Calculated properties

According to PBEsol, TaFe2Pt (#123) has an a of 3.807 angstrom, a c-axis lattice parameter of 3.656 angstrom, a density ρ of 15.28 g/cm³, a mean NN distance of 2.639 angstrom and a mean bond length at the Ta site for 12-fold coordination of 2.657 angstrom.

According to HSE06, zircon-type DyAsO4 has a net magnetization of 0.83 μ_B/atom.

According to MACE-MPA-0 (machine-learned potential), TiNi2Ge2 (#139) has a heat of formation of -0.40 eV/atom.

According to r2SCAN, Ti2CrCo (P4/mmm) (remark: doubtful: it includes the strain energy of another functional's geometry) has a heat of formation of -0.10 eV/atom.